First-principles data

According to r2SCAN, iridium diffusion by exchange with a vacancy in titanium disilicide (Cmcm) (Ti-site substitution plus Ti vacancy, a < c < b cell convention) (remark: this method missed its lab check) has an activation energy for diffusion with a frozen-in vacancy concentration of 3.92 eV.
At the r2SCAN level, beryllium diffusion by exchange with a vacancy in niobium(III) nitride (P6̄m2) (substituting for N, as a complex with a vacant N site) (remark: this method missed its lab check) shows an activation energy for diffusion with a frozen-in vacancy concentration of 2.85 eV.
At the r2SCAN level, potassium diffusion by exchange with a vacancy in ruthenium monosilicide (Pm3̄m) (substituting for Si, as a complex with a vacant Si site) (remark: this method missed its lab check; may not be converged with the cell's size) shows an activation energy for diffusion with a frozen-in vacancy concentration of 2.06 eV.
According to PBEsol on r2SCAN geometries, antimony diffusion by exchange with a vacancy in tantalum disilicide (P6₂22) (substituting for Si, as a complex with a vacant Si site) (remark: the same calculation in r2SCAN missed its lab check) has an activation energy for diffusion with a frozen-in vacancy concentration of 0.56 eV.